First-principles data

formula & space group & case & method & remark & result \\
\hline
Hg$_{3}$Zr$_{2}$ & I4/mmm & (001) slab, slab: large & RPBE & relaxed again to a volume 9% larger than its try's & DFT-RPBE adsorption energy E$_{ads}$ of H 0.41 eV; RPBE-calculated adsorption energy E$_{ads}$ for OH 0.66 eV; RPBE adsorption energy of H relative to that of OH -0.25 eV \\
C$_{2}$CeZr & R$\bar{3}$m & V$_{C}$ (q = 0) center, carbon-rich environment & r²SCAN & - & E$_{f}$ -0.1 eV \\